Simulation summary

DFT (r2SCAN) predicts that V_Si near the 4H-SiC/SiO2 interface, SiO2 on both polar faces (3.2 Å into the 4H-SiC from its (0001) silicon-face interface with SiO2 (interface 1)) (remark: one site in one model; one charge is only metastable; the same calculation in HSE06 missed its lab check) has a thermodynamic transition level ε(-3/-4) relative to the 4H-SiC valence band maximum of 2.89 eV.